Computed values

r²SCAN run on S2Sc4Si in Cmcm finished: hyperbolic bandwidth = 0.00 eV, metric chroma (C*) = 2, CIELAB lightness = 69, a* value = -2, CIELAB yellow-blue coordinate b* = -1, minimum plasma energy over polarizations = 1.97 eV
r²SCAN run on InLa2O2 in I4/mmm, (107) surface plane finished: surface energy per unit area = 0.8 J m-2